Simulation summary

Task: estimate the HSE06+D3(BJ)//r2SCAN+rVV10 result for a 4-atom Cu cluster on bare Si(100), with buckled dimers (p(2×2)) (lowest form found, unreacted with the surface) (remark: the same calculation in r2SCAN+rVV10 missed its lab check; the program warned about an electronic state).
Answer: energy gain per atom on clustering of isolated adatoms (positive if clustering is favourable) 0.36 eV, cluster binding energy per atom with respect to atoms in vacuum (> 0 if bound) 3.22 eV and fragmentation energy into adsorbed clusters of 2 and 2 atoms 0.73 eV

Task: estimate the harmonic transition-state theory on r2SCAN+rVV10//rev-vdW-DF2 result for SiI2CH3* → SiICH3* + I* on the Si-terminated Mo3Si(110) surface (remark: the same calculation in rev-vdW-DF2 missed its lab check on barriers).
Answer: log10 k_fwd (s⁻¹) at 200 °C 10.9, log10 k_fwd (s⁻¹) at 300 °C 11.2, log10 k_fwd (s⁻¹) at 400 °C 11.5 and base-10 logarithm of the per-site reverse rate constant in s⁻¹ at 300 °C and unit coverages 10.7

Task: estimate the CCSD(T)//ωB97X-D3(BJ) result for the gas-phase dissociative electron attachment e⁻ + PHCl2 → PCl2 + H⁻ (remark: not checked against measurements).
Answer: reaction threshold energy from thermochemistry at 0 K 2.34 eV

Q: What does rev-vdW-DF2 give for CCCCC* on Ir(111)?
A: The net atoms-in-molecules (AIM) charge of the adsorbate is -0.81 e, the change in work function due to adsorption of one adsorbate per 1.03 nm² is -0.14 eV and the maximum harmonic vibrational wavenumber of the adsorbate is 1688 cm⁻¹.

Q: What does r²SCAN give for C on the Al site (C_Al) in α-alumina (space group R-3c, #167) (C3-symmetric defect with net charge -1) (remark: further local modes may be missing)?
A: The average C–O bond length over 3 bonds to the defect C is 1.504 angstrom and the net μ_spin is 0 Bohr magnetons.

Task: estimate the transition-state theory on PBEsol with r2SCAN+rVV10's prefactor result for a single W adatom on Cu(100) with 0.25 ML Si substituted into the top layer (remark: not checked against measurements; the adatom is metastable, as it's lower once it enters or rearranges the surface; functionals disagree on its spin; the added element's arrangement is assumed).
Answer: hopping rate per path in the easiest direction at 25 °C 2.7e-11 s⁻¹, hopping rate per path in the easiest direction at 100 °C 1.2e-06 s⁻¹, hopping rate per path in the easiest direction at 250 °C 0.25 s⁻¹ and hopping rate per path in the easiest direction at 400 °C 220 s⁻¹

Task: estimate the GGA-PBEsol result for a 2-atom Rh cluster on bare cubic TaN(100), distorted (lowest form found, unreacted with the surface) (remark: the same calculation in r2SCAN+rVV10 missed its lab check; a soft, vacancy-free slab, unlike the real crystal).
Answer: energy gain per atom on clustering of isolated adatoms (positive if clustering is favourable) 0.20 eV, reaction energy for cluster(N) → cluster(N−1) + isolated adatom, all adsorbed 0.40 eV, energy per atom relative to the bulk metal 1.24 eV and cluster binding energy per atom with respect to atoms in vacuum (> 0 if bound) 5.44 eV

Q: What does PBE0-D3(BJ)/SMD//B3LYP-D4 with no outer waters give for the aqueous equilibrium [TiF(OH)3(H2O)2] + HF ⇌ [TiF2(OH)2(H2O)2] + H2O (remark: not checked against measurements, and ωB97M-V/SMD's mean absolute error on binding constants is 8.1 log units)?
A: The base-10 logarithm of the equilibrium constant at 25 °C is 10.2.

Task: estimate the HSE result for a 4% biaxially stretched free-standing 2H-WSe2 monolayer containing one tungsten monovacancy (remark: such values missed their lab check).
Answer: (1−/2−) CTL above the VBM 1.74 eV, (1−/2−) CTL below the CBM -0.25 eV and (-1/-2) charge transition level relative to the vacuum level -3.85 eV

Q: What does r²SCAN give for an O atom (bonded to 2 In and 1 Ga at 1.86 to 2.11 Å) (the higher in coupling of 2 such) in amorphous phase of In-Ga-Zn-O with 3:2:1 cation stoichiometry (quenched sample no. 2, free of defects) (remark: such values missed their lab check; a learned potential made the glass)?
A: The oxygen-17 quadrupolar coupling C_Q is 5.54 MHz and the EFG tensor asymmetry is 0.58.

Q: What does r2SCAN ΔSCF on r2SCAN+rVV10 geometries give for a C atom (bonded to H, 2 C and Pt; one of 2 alike) of intact adsorbed Pt(MeCp)Me3 on bare (0001)-oriented ruthenium surface (adsorbate coverage of 0.99 per nm²) (remark: not checked against measurements; partly dissociated, with a bond stretched by over 18%; at best metastable, as a reacted form is lower)?
A: The core-level C 1s binding-energy shift (relative to C bonded to H, 2 C and Pt in gaseous Pt(MeCp)Me3, 1.41, 1.43 and 2.33 Å from its heavy neighbours, after adding the adsorbate-free surface's work function) is -0.93 eV, the initial-state part of the C 1s shift (relative to C bonded to H, 2 C and Pt in gaseous Pt(MeCp)Me3, 1.41, 1.43 and 2.33 Å from its heavy neighbours, after adding the adsorbate-free surface's work function) is 1.48 eV and the final-state (screening) part of the C 1s shift (relative to C bonded to H, 2 C and Pt in gaseous Pt(MeCp)Me3, 1.41, 1.43 and 2.33 Å from its heavy neighbours, after adding the adsorbate-free surface's work function) is -2.41 eV.

Q: What does scalar-relativistic PBE0 give for an isolated pair of neutral Zr and Au atoms (lowest electronic state found, head-on collision, by centre-of-mass energy) (remark: not checked against measurements)?
A: The minimum interatomic separation R_min in a collision at 1000 eV is 0.726 angstrom and the minimum interatomic separation R_min in a collision at 3000 eV is 0.530 angstrom.